Computed values

Formula, Symmetry, Case, Theory, Remark, Result
N2H4(ad) → NH2NH(ad) + H(ad) on Cp/Rh(111) (Cp precoverage 1.9 × 10¹⁴ cm⁻²), -, 1.57 nm² cell, rev-vdW-DF2, this method missed its lab check on clean surfaces' barriers; the clean surface's cell may differ in width, "energy of the transition state less that on the clean surface, both relative to the gas 0.33 eV"
HfZrO4 (hafnium zirconate), Pc, "F_O–La_Hf pair, polar orthorhombic phase, Hf and Zr in alternate (001) planes, charge 0, on the O site with 2 Hf at 2.04 to 2.13 Å and 1 Zr at 2.17 Å, atom: O with 1 Zr at 2.03 Å, 1 Hf at 2.06 Å and 1 La at 2.21 Å, 2.2 Å from the defect", r2SCAN ΔSCF, such values missed their lab check, core-level O 1s binding-energy shift (relative to the same site in the perfect crystal) -0.24 eV; core-level O 1s binding-energy shift (relative to the mean over O's sites in the perfect crystal) -0.46 eV; initial-state part of the O 1s shift (relative to the same site in the perfect crystal) -0.27 eV; final-state (screening) part of the O 1s shift (relative to the same site in the perfect crystal) 0.03 eV
aqueous reaction S(O)2(OH)(OOH) + H15FOSi10 (SMILES O[Si]1(F)[SiH]2[SiH2][SiH]3[SiH2][SiH]([SiH2]2)[SiH2][SiH]1[SiH2]3) → H2SO4 + H15FO2Si10 (SMILES O[Si]1(F)O[SiH]2[SiH2][SiH]3[SiH2][SiH]([SiH2]2)[SiH2][SiH]1[SiH2]3), -, "undissociated molecules at 1 mol/L in pure water, no explicit solvent", ωB97M-V/SMD//B3LYP-D4, checked against only a few measurements, Gibbs energy of reaction at 25 °C -539.1 kJ/mol; electronic energy of reaction -543.9 kJ/mol
"Ge(100)(2×1) with 0.5 ML OH and 0.5 ML H paired on each dimer, with OH confined to one side of the row", -, "surface O atom (bonded to Ge, and to Al of the adsorbate; level with the adsorbate-free surface's top heavy atom) beside the adsorbed product of the step O-H* + AlMe3 → O-AlMe2* + CH4, coverage 0.78 per nm²", r2SCAN+rVV10, the product may have lower forms, bond length O-Ge 1.74 Å; bond length O-Al (to the adsorbate) 1.76 Å
product complex of the gas-phase abstraction Pt(CH3)3Cp + F → Pt(CH2)(CH3)2Cp + HF, -, doublet, ωB97X-D3(BJ), -, C-H distance (bond that the reaction breaks) 1.90 Å; C-H Mayer bond order (bond that the reaction breaks) 0.18; F-H distance (bond that the reaction forms) 0.96 Å; F-H Mayer bond order (bond that the reaction forms) 0.87
the reaction CH2CCHCC* → CHCCHCC* + H* on Al-terminated NiAl(100), -, -, harmonic transition-state theory on r2SCAN+rVV10//rev-vdW-DF2, the same calculation in rev-vdW-DF2 missed its lab check on barriers, "log10 of the forward rate constant in s⁻¹ (200 °C) 4.4; log10 of the forward rate constant in s⁻¹ (300 °C) 6.1; log10 of the forward rate constant in s⁻¹ (400 °C) 7.2; log10 of the backward rate constant in s⁻¹ (300 °C, per site at unit coverages) 1.9"
Mo (molybdenum), Im-3m, "(100) cleavage with Bi replacing Mo atoms at the fracture plane, 2.52 Bi per nm² or 1 per 4 primitive cells of the plane, neutral cell, cut between atomic planes 1.58 Å apart", r2SCAN meta-GGA, not checked against measurements; r2SCAN probably overstates the clean faces' magnetism, relaxed work of separation (both faces together) 4.99 J/m²
"bare, distorted (100) surface of cubic TaN", -, "C atom (in CF2; bonded to 2 F, and to 2 Ta of the surface) of reacted CF3 (split into CF2 (on Ta) and F (on Ta)), coverage 0.65 per nm²", r2SCAN ΔSCF on r2SCAN+rVV10 geometries, "its lab check passed, but had no case like this; the thin slab distorts; the surface is metastable, as it has a lower form; the slab is probably too thin, so it may be 0.4 eV off; other products may be lower", "core-level C 1s binding energy (from the Fermi level, calibrated to one measured line) 285.94 eV"
wurtzite GaN, P63mc, "S on N's site next to a vacancy of N, charge 0, Cs symmetry, atom: the defect's S, with 4 Ga as neighbours", r2SCAN meta-GGA, the structure may be metastable in r2SCAN, "single-atom (Einstein) wavenumber (stiffest axis, with all other atoms held) 359 cm-1; single-atom (Einstein) wavenumber (middle axis, with all other atoms held) 353 cm-1; single-atom (Einstein) wavenumber (softest axis, with all other atoms held) 330 cm-1"
α-cristobalite SiO2(101) with 4.9 single silanols per nm², -, "reaction O-WCl4* + H2 → O-WHCl3* + HCl (co-reactant's ligand exchange; following O-H* + WCl5 → O-WCl4* + HCl; the grafted W is bonded to one O and one OH of the surface), 1.63 nm² cell", r2SCAN+rVV10, not checked against measurements, "adsorption energy before reaction (negative if bound) -0.09 eV; reaction energy (from the separated reactants to the separated products) 1.09 eV; reaction energy (from the separated reactants to the separated products, at the best site found) 1.01 eV; reaction energy (from the separated reactants to the adsorbed products, before desorption) 0.78 eV; desorption energy of the gaseous product 0.32 eV"
tungsten on the gallium site with added hydrogen near the interface of a-Al2O3 on a-InGa3Zn2O8, -, 0.6 Å into the amorphous InGa3Zn2O8 from interface 1, r2SCAN meta-GGA, one site in one model; includes a wider rearrangement of the stack; an unsure charge correction; the passivant doesn't stay bonded at the defect; its depth differs with its charge; not checked against measurements, passivation reaction energy (negative if exothermic) exchanging atoms with H2 molecules (Fermi level at mid-gap of amorphous InGa3Zn2O8) -1.50 eV
amorphous phase of In-Ga-Zn-O with 1:4:1 cation stoichiometry, -, "In atom (neighbours O at 2.09, 2.15, 2.16 and 2.25 Å; H at 1.83 Å; nearest metal Ga at 3.21 Å; 1.83 Å from the defect) at interstitial H (charge -1; as H on metal; nearest metals In at 1.8 Å, In at 3.0 Å, Ga at 3.1 Å, Ga at 3.2 Å and Ga at 3.2 Å)", r2SCAN meta-GGA, "not checked against measurements; a learned potential made the glass; usually not the lowest form at this charge; includes a lasting rearrangement of the glass; without the cell's charged background, about 0.2 eV higher per unit of positive charge; with the core hole its sign may differ", initial-state In 1s binding-energy shift (relative to its element's mean in the defect-free film) -0.10 eV; initial-state In 1s binding-energy shift (relative to the same atom without the defect) -0.31 eV
Ga2O3 with an amorphous structure, -, "Ga atom (bonded to 4 O; 3.63 Å from the defect) at an O vacancy (charge 0; the missing O was bonded to 2 Ga; nearest metals Ga at 1.4 Å, Ga at 1.6 Å, Ga at 2.7 Å, Ga at 3.6 Å and Ga at 3.6 Å)", r2SCAN meta-GGA, not checked against measurements; a learned potential made the glass; with the core hole its sign may differ, initial-state Ga 1s binding-energy shift (relative to its element's mean in the defect-free film) 0.56 eV; initial-state Ga 1s binding-energy shift (relative to the same atom without the defect) 0.05 eV
β-Si3N4(0001) surface with 6.0 NH2/nm² and 6.0 NH/nm², -, "reaction N-H* + CoCp(CO)2 → N-Co(CO)2* + CpH (first ligand exchange), 1.50 nm² cell", HSE06-D3(BJ)//r2SCAN+rVV10 with a ωB97M-V cluster correction, not checked against measurements, adsorption energy before reaction (negative if bound) -0.55 eV; reaction energy (from the separated reactants to the separated products) 1.76 eV
hydroxylated rutile-phase SnO2(110) with 4.7 on-top OH and 4.7 bridging OH per square nanometre, -, "Ga atom (in CH4GaO; bonded to O and C, and to 2 O of the surface) of the adsorbed product of the step O-GaMe2* + H2O → O-GaMe(OH)* + CH4 (earlier: GaMe3 binds at O-H and loses Me as CH4), coverage 0.78 per nm²", HSE06 ΔSCF on r2SCAN+rVV10 geometries, not checked against measurements; the product may have lower forms, core-level Ga 2p3/2 binding-energy shift (relative to Ga bonded to 3 C in gaseous GaMe3) -0.19 eV
elementary step CHC* → CH* + C* over Ir(111) in the presence of 5.8 preadsorbed N* per nm², -, 1.03 nm² cell, harmonic transition-state theory on rev-vdW-DF2, this method missed its lab check on clean surfaces' barriers, "log10 of the backward rate constant in s⁻¹ (300 °C, per site at unit coverages) 2.2"